LaNiCuP2 (space group I-4m2) by r²SCAN → calculated energy gap 0.00 eV
KBiIF3 (space group C2/m) by HSE → calculated energy gap 3.92 eV
Co2PtTe6 (space group P-31m) by HSE → calculated energy gap 0.00 eV
Rb2NiPd2S4 (space group Fmmm) by HSE → calculated energy gap 2.03 eV
Ba2CmRuO6 (space group Fm-3m) by HSE → calculated energy gap 1.49 eV
TlMnScF6 (space group P312) by HSE → calculated energy gap 5.41 eV
K2AgAlAs2 (space group Ibam) by HSE → calculated energy gap 1.47 eV
La2Ni3RhSb4 (space group P-4m2) by r²SCAN → calculated energy gap 0.00 eV